Simulation summary

Within r2SCAN+rVV10, NH3 adsorbate on a clean NiO(100) substrate (coverage 0.73 per nm², intact) (remark: no Hubbard U) is found to have a shortest bond from adsorbate N to surface Ni of 2.05 Å and a largest change in N-H bond length on adsorption of 0.002 Å.
wurtzite AlN co-doped with Ca (25% of cation sites) and Si (25% of cation sites) (stress-free, one quasi-random Al24Ca12Si12N48 cell, single domain) was studied in r2SCAN+rVV10 (remark: not checked against measurements; functionals disagree widely), where its piezoelectric constant e33 equals 1.00 C/m².
Within DFT (LDA), wurtzite AlN co-doped with Mg (16.7% of cation sites) and Ta (8.33% of cation sites) (stress-free, one quasi-random Al36Mg8Ta4N48 cell) is found to have a longitudinal sound speed along c at open circuit of 8.71 km/s.
Within DFT (LDA), tetragonal (P42/nmc) Hf0.5Zr0.5O2 with La on 12.5% of the cation sites, Ge on 6.25% of the cation sites and compensating vacancies on 3.12% of the O sites (stress-free, one quasi-random Hf13Zr13La4Ge2O62 cell) (remark: not checked against measurements; the tetragonal cell is distorted, and is tetragonal only on average) is found to have a mean optical permittivity of 5.22.